[ωB97M-V//r²SCAN+rVV10] SiMe3(NHSiMe3) adsorbed on dried amorphous SiO2, with strained, exposed Si and 1.4 free OH per nm², coverage 0.69 per nm², intact (remark: the same calculation in r2SCAN+rVV10 missed its lab check; one small patch, and a learned potential made the glass; the surface is metastable, as it has a lower form): adsorbate binding energy Eb (more negative = stronger binding) = -1.81 eV
[r²SCAN+rVV10//rev-vdW-DF2] Mo(321) with adsorbed MoBr3 (remark: the same calculation in rev-vdW-DF2 missed its lab check; some starts fell apart, so it may be short-lived): adsorption energy ΔE_ads (exothermic negative) = -6.06 eV, reaction energy of formation from solid molybdenum, gaseous HBr and gaseous H2 = -5.62 eV
[RPBE-D3//r²SCAN+rVV10] CO adsorbate on a hydroxylated monoclinic HfO2(001) surface with a bridging OH coverage of 7.6 per nm², coverage 0.95 per nm², intact (remark: not checked against measurements): adsorbate binding energy Eb (more negative = stronger binding) = -0.24 eV
[rev-vdW-DF2//r²SCAN+rVV10] HNEtMe adsorbed on amorphous Al2O3 with 7.2 OH per nm², coverage 0.90 per nm², intact (remark: not checked against measurements; one small patch, and a learned potential made the glass; the surface is metastable, as it has a lower form): adsorbate binding energy Eb (more negative = stronger binding) = -1.38 eV
[rev-vdW-DF2] HBr on the Ru(0001) surface covered by one monolayer of H occupying fcc threefold hollows, coverage 0.99 per nm², intact (remark: not checked against measurements): adsorbate binding energy Eb (more negative = stronger binding) = -0.18 eV
[rev-vdW-DF2//r²SCAN+rVV10] SF6/Si(100)-(2×1)-F (one F bonded to each dimer atom), coverage 0.85 per nm², intact (remark: not checked against measurements; at best metastable, as a reacted form is lower in r2SCAN+rVV10): adsorbate binding energy Eb (more negative = stronger binding) = -0.20 eV
[RPBE//rev-vdW-DF2] Al(CH3)3 adsorbed on Al/Ni-terminated NiAl(110) precovered with 0.6 iPr-amd per nm², 1.64 nm² cell, iPr-amd: N,N'-diisopropylacetamidinate (remark: the same calculation in rev-vdW-DF2 missed its lab check on clean surfaces): adsorption energy ΔE_ads (exothermic negative) = 0.07 eV
[ωB97M-V//r²SCAN+rVV10] AlMe2Cl adsorbed on amorphous Si3N4 with 4.3 NH2 and 4.3 NH per nm², coverage 0.86 per nm², intact (remark: not checked against measurements; one small patch, and a learned potential made the glass; counts from the monomer, though the vapour can be largely dimers; the surface is metastable, as it has a lower form): adsorbate binding energy Eb (more negative = stronger binding) = -2.00 eV
[RPBE//rev-vdW-DF2] Rh(111) with adsorbed CF2O (remark: the same calculation in rev-vdW-DF2 missed its lab check): adsorption energy ΔE_ads (exothermic negative) = 0.31 eV, formation energy with H2O(g), CH4(g), HF(g) and H2(g) as reference species = 3.30 eV